CoSi$_{2}$ (Fm$\bar{3}$m), cleavage fracture on a (111) plane decorated with F_Si substitutional defects, fluorite prototype, 2.05 F/nm² or 1 per 4 primitive cells in the plane, uncharged cell, cleavage between planes with d = 1.53 Å, Si outermost on both fracture surfaces; RPBE on rescaled r2SCAN geometries (remark: not checked against measurements); E$_{seg}$ per F atom (bulk → relaxed cleavage surface, negative values weaken cohesion) -1.70 eV; change in relaxed work of separation ΔW$_{sep}$/W$_{sep}$,0 relative to the pure crystal -20.6 %; ideal work of separation to form two relaxed surfaces 2.08 J/m2